First-principles data

[r2SCAN with HSE06's shift] Te₃₁Si₂₇Se₂₃As₁₉ glass (remark: a learned potential made the glass): refractive index (1550 nm) = 2.864
[r2SCAN with HSE06's shift] amorphous Ge40Ga25Se35 (remark: a learned potential made the glass): refractive index (1550 nm) = 3.685
[DFT (r2SCAN)] non-crystalline Fe₃₉Co₂₅P₂₀B₁₆ (remark: a learned potential made the glass): mass density (ρ) = 7.02 g/cm³
[r2SCAN+rVV10] In₂O₃-Ga₂O₃-HfO₂ glass (33.9 mol% Ga₂O₃ and 16.5 mol% HfO₂, balance In₂O₃) (remark: a learned potential made the glass): average Z*(Ga) = 2.99 e, average Z*(Hf) = 4.86 e, average Z*(In) = 3.26 e, average Z*(O) = -2.14 e
[r2SCAN+rVV10] C–H glass (50 at.% C and 50 at.% H, density 1.538 g/cm³) (remark: a learned potential made the glass): E = 57.616 GPa, CN_avg = 3.395, avg. bond length = 1.477 Å, energy of formation = 0.067 eV/atom, pressure (p) = 4.127 GPa
[r2SCAN+rVV10] amorphous Ta61Ti28Hf11 oxide (remark: a learned potential made the glass): vibrational specific heat (harmonic, T = 100 K) = 0.140 J/(g K), vibrational specific heat (harmonic, T = 150 K) = 0.209 J/(g K), vibrational specific heat (harmonic, T = 200 K) = 0.264 J/(g K), vibrational specific heat (harmonic, T = 250 K) = 0.305 J/(g K), vibrational specific heat (harmonic, T = 300 K) = 0.336 J/(g K), vibrational specific heat (harmonic, T = 400 K) = 0.378 J/(g K)
[r2SCAN+rVV10] Si₀.₇₃Al₀.₂₇OxNy glass (N/(N+O) = 0.63) (remark: a learned potential made the glass): mass density (ρ) = 2.98 g/cm³
[DFT (r2SCAN)] non-crystalline Ni₆₀Fe₁₃B₁₂Si₁₀Cr₅ (remark: a learned potential made the glass; this method failed its lab check): κ_lat at room temperature = 0.93 W/mK
[r2SCAN+rVV10] Si₀.₆₂C₀.₃₈ glass (density 2.555 g/cm³) (remark: a learned potential made the glass; this method failed its lab check; its conductivities tend to be low): AF thermal conductivity at 600 K = 1.09 W/mK
[r2SCAN+rVV10] Ta₂O₅-Bi₂O₃-TeO₂ glass (24 mol% Ta₂O₅ and 9.3 mol% Bi₂O₃, balance TeO₂) (remark: a learned potential made the glass): vibrational specific heat (harmonic, T = 100 K) = 0.150 J/(g K), vibrational specific heat (harmonic, T = 150 K) = 0.210 J/(g K), vibrational specific heat (harmonic, T = 200 K) = 0.255 J/(g K), vibrational specific heat (harmonic, T = 250 K) = 0.288 J/(g K), vibrational specific heat (harmonic, T = 300 K) = 0.312 J/(g K), vibrational specific heat (harmonic, T = 400 K) = 0.344 J/(g K)
[hybrid DFT (HSE06)] amorphous Si3N4, Pt on Si's site (remark: this method failed its lab check in oxides; a learned potential made the glass): std. dev. of the 0/-1 charge transition level (above VBM, over sites) = 0.53 eV, std. dev. of the -1/-2 charge transition level (above VBM, over sites) = 0.46 eV, std. dev. of the -2/-3 charge transition level (above VBM, over sites) = 0.45 eV
[r2SCAN+rVV10] amorphous Ge23Ag7Te70 (remark: a learned potential made the glass): mass density (ρ) = 5.827 g/cm³, E = 25.541 GPa, CN_avg = 2.936, avg. bond length = 2.759 Å, energy of formation = 0.066 eV/atom
[r2SCAN+rVV10] La₀.₈₁Al₀.₁₉O₁.₅ glass (remark: a learned potential made the glass): high-frequency dielectric constant ε∞ = 4.04, static relative permittivity = 23.1
[hybrid DFT (HSE06)] Al₀.₂₅Hf₀.₁₂₅O₀.₆₂₅ glass, niobium-on-aluminum substitution (NbAl), mean of the individual site values (remark: this method missed its lab check; a learned potential made the glass; only 3 of 6 sites gave a value; often inside a band): E_vert(0→-1) referenced to the valence band maximum = 6.04 eV, vertical transition level (0 → -1), depth below the conduction band minimum = -0.17 eV
[r2SCAN+rVV10] Si₀.₈Zr₀.₂O₂ glass (remark: a learned potential made the glass; the cells have voids): Cahill-Pohl minimum thermal conductivity at room temperature = 0.91 W/mK, Cahill–Pohl κ_min in the high-temperature limit = 1.0 W/mK, vL = 5.12 km s⁻¹, shear wave velocity = 2.97 km s⁻¹
[DFT (r2SCAN)] non-crystalline Ni₅₀W₃₈B₁₂ (remark: a learned potential made the glass): vibrational specific heat (harmonic, T = 500 K) = 0.238 J/(g K), vibrational specific heat (harmonic, T = 600 K) = 0.241 J/(g K)